First-principles data

| compound | method | remark | rate per path of descending the step by exchange (25 °C) [s⁻¹] | rate per path of descending the step by exchange (100 °C) [s⁻¹] | rate per path of descending the step by exchange (250 °C) [s⁻¹] | rate per path of descending the step by exchange (400 °C) [s⁻¹] |
|---|---|---|---|---|---|---|
| isolated Ag(ads) at step B (triangular microfacet) of Cu(111) | transition-state theory on PBEsol with r2SCAN+rVV10's prefactor | the same calculation in r2SCAN+rVV10 missed its lab check on barriers; the prefactor is assumed, and may be tenfold off | 1.5e+07 | 1.4e+08 | 1.9e+09 | 8e+09 |